Computed values

Compound & Case & Method & Remark & C_Q (e²qQ/h) of ¹⁷O [MHz] \\
\hline
amorphous In-Ga-Zn oxide (In:Ga:Zn = 1:3:2) & O atom (bonded to 2 Ga and 1 Zn; 3.71 Å from the defect) at an O vacancy holding one H (charge -1; as H on metal; the missing O was bonded to 1 In and 2 Ga; nearest metals Ga at 1.8 Å, Ga at 2.0 Å, Ga at 2.8 Å, In at 3.0 Å and Zn at 3.3 Å) & HSE06 on r²SCAN geometries & such values missed their lab check; a learned potential made the glass; metals trap two of the electrons, and in HSE06 such forms are almost never as stable as charge +1; includes a lasting rearrangement of the glass & 5.34 \\